Simulation summary

Crystal	Symmetry	Case	Theory	Remark	Result
intermetallic Y4HfAu5	P4/mmm, #123	lattice fixed to that of Y4HfRh5	TASK	-	density of states within about 0.2 eV of the Fermi level 0.612 states/eV per atom
intermetallic HfTi2Ga4	Immm, #71	-	r2SCAN+SOC	-	density of states within about 0.2 eV of the Fermi level 0.445 states/eV per atom
intermetallic MgIr2Ga2	P4/mbm, #127	at a pressure of 6 GPa	HSE12s	-	density of states within about 0.2 eV of the Fermi level 0.197 states/eV per atom
Al2Pt2CoCrTi2	Pmmm, #47	-	AM05	-	density of states within about 0.2 eV of the Fermi level 0.478 states/eV per atom; spin polarisation near the Fermi level 6.92 %; largest spin moment on one atom 0.531 μB
intermetallic LaAu	Pnma, #62	-	WC	-	density of states within about 0.2 eV of the Fermi level 0.807 states/eV per atom
MoHf2C2N	Imm2, #44	-	MS-PBEl	-	density of states within about 0.2 eV of the Fermi level 0.356 states/eV per atom
intermetallic Zr5Ni2Au	P-4m2, #115	-	GAM	-	density of states within about 0.2 eV of the Fermi level 0.997 states/eV per atom
intermetallic Mn8Sn	I4/mmm, #139	[001] axis strained uniaxially by -1%	HSE06 hybrid DFT	-	density of states within about 0.2 eV of the Fermi level 0.443 states/eV per atom; energy relative to the unstrained cell 0.599 meV/atom; uniaxial stress, positive in tension -1.858 GPa
CoGe2	I4/mcm	-	HSE06 hybrid DFT	-	density of states within about 0.2 eV of the Fermi level 0.271 states/eV per atom
Ti2MoRuN4	P-6m2	-	r2SCAN-L	-	density of states within about 0.2 eV of the Fermi level 0.572 states/eV per atom
intermetallic ZrScFe7	Cm, #8	-	WC	-	density of states within about 0.2 eV of the Fermi level 0.716 states/eV per atom; spin polarisation near the Fermi level -18.89 %; largest spin moment on one atom 2.365 μB
Cd4Sb2Se	I4/mmm, #139	lattice fixed to that of Cd4Sb2S	HSE06 hybrid DFT	-	density of states within about 0.2 eV of the Fermi level 0.305 states/eV per atom
hafnium niobium selenide (Hf2NbSe6)	C2/m, #12	-	rev-vdW-DF2	-	density of states within about 0.2 eV of the Fermi level 0.378 states/eV per atom
PtPd3Ge4	Pm	+3.38% shear strain between [100] and [010]	DFT (PBEsol)	-	density of states within about 0.2 eV of the Fermi level 0.259 states/eV per atom; energy relative to the unstrained cell 4.518 meV/atom; shear stress 2.688 GPa
intermetallic TiTaCo	Fmmm, #69	biaxial ε∥ = +3%, (010) plane	rMS-RPBEl	-	density of states within about 0.2 eV of the Fermi level 1.143 states/eV per atom
palladium copper telluride (PdCu2Te6)	P-31m, #162	biaxial ε∥ = +1.5%, (0001) plane	DFT-LDA	-	density of states within about 0.2 eV of the Fermi level 0.539 states/eV per atom
intermetallic SmMn2Sn2	I4/mmm, #139	lattice fixed to that of SmMn2Ge2	HISS	-	density of states within about 0.2 eV of the Fermi level 0.203 states/eV per atom; spin polarisation near the Fermi level -20.08 %; largest spin moment on one atom 5.060 μB
AgCuCoSn	Pmmm	+1.5% shear strain between [010] and [100]	r2SCAN meta-GGA	-	density of states within about 0.2 eV of the Fermi level 0.620 states/eV per atom; mean Fermi velocity 3.823 10⁵ m/s; energy relative to the unstrained cell 0.895 meV/atom; shear stress 1.316 GPa
GeSbTe3	P21/m, #11	+2.25% shear deformation between [010] and [100]	r2SCAN meta-GGA	doubtful	density of states within about 0.2 eV of the Fermi level 0.527 states/eV per atom
Sc2PSe	Pmmn, #59	biaxial ε∥ = -0.75%, (001) plane	r2SCAN+SOC	-	density of states within about 0.2 eV of the Fermi level 0.322 states/eV per atom
niobium lithium aluminum carbide (Nb4LiAlC2)	P-6m2, #187	-	DFT (PBEsol)	-	density of states within about 0.2 eV of the Fermi level 0.554 states/eV per atom
barium tantalum oxide (Ba2TaO4)	I4/mmm, #139	[001] axis strained uniaxially by +0.8%	r2SCAN+rVV10	-	density of states within about 0.2 eV of the Fermi level 0.299 states/eV per atom; energy relative to the unstrained cell 0.661 meV/atom; uniaxial stress, positive in tension 1.377 GPa
nickel iron sulfide (Ni3FeS4)	I-42m, #121	-	BLYP	-	density of states within about 0.2 eV of the Fermi level 0.916 states/eV per atom
titanium nickel silicide (Ti2NiSi2)	P4/mbm, #127	-	HSE06 hybrid DFT	-	density of states within about 0.2 eV of the Fermi level 0.349 states/eV per atom; shear modulus (Hill average) 113.5 GPa; Young's modulus (Hill average) 280.5 GPa; elastic constant C11 308.9 GPa; elastic constant C12 97.61 GPa; elastic constant C13 129.1 GPa
intermetallic Ba2PtPdPb4	Amm2, #38	-	MS-B86bl	-	density of states within about 0.2 eV of the Fermi level 0.376 states/eV per atom
intermetallic Fe2Co3PtNi2	Cmmm, #65	-	r2SCAN meta-GGA	-	density of states within about 0.2 eV of the Fermi level 0.566 states/eV per atom; spin polarisation near the Fermi level -49.51 %; largest spin moment on one atom 3.120 μB; orbital moment of the most magnetic element 0.059 μB
tantalum tungsten silicide (Ta3W2Si3)	Imm2, #44	-	r2SCAN meta-GGA	-	density of states within about 0.2 eV of the Fermi level 0.388 states/eV per atom
intermetallic Y3Tl	Pm-3m, #221	biaxial ε∥ = -1.5%, (111) plane	DFT (PBEsol)	-	density of states within about 0.2 eV of the Fermi level 1.385 states/eV per atom; mean Fermi velocity 2.402 10⁵ m/s; energy relative to the unstrained cell 4.165 meV/atom; mean in-plane stress, positive in tension -1.712 GPa
W (wolfram)	Fd-3m, #227	biaxial ε∥ = +2.25%, (001) plane	WC	-	density of states within about 0.2 eV of the Fermi level 1.229 states/eV per atom
Mo3CAs	Cmcm, #63	biaxial ε∥ = +1.5%, (001) plane	r2SCAN+SOC	-	density of states within about 0.2 eV of the Fermi level 0.753 states/eV per atom; energy relative to the unstrained cell 6.010 meV/atom; mean in-plane stress, positive in tension 4.525 GPa
TiSe2 (titanium(IV) selenide)	R-3m, #166	-	r2SCAN+rVV10	doubtful: the average over energy may be far from the value at the Fermi level itself, and can even change the other way	density of states within about 0.2 eV of the Fermi level 0.222 states/eV per atom
intermetallic Co4Au5In	P4/mmm, #123	-	HSE06 hybrid DFT	doubtful: it relaxed to a cell whose proportions differ from the given one's by over 8%	density of states within about 0.2 eV of the Fermi level 0.331 states/eV per atom; spin polarisation near the Fermi level -28.10 %; largest spin moment on one atom 2.498 μB